Simulation summary

rhombohedral BiAlO₃ (R3c), substitutional vanadium on the aluminum site, 12.5% V by B3PW91 → net spin moment of the cell 2 μB, largest spin moment on one atom 1.848 μB
Y2ZnMnO6 (C2/m), V substituting for Mn, 1 in 4 by PBEsol → net spin moment of the cell 10 μB, largest spin moment on one atom 2.536 μB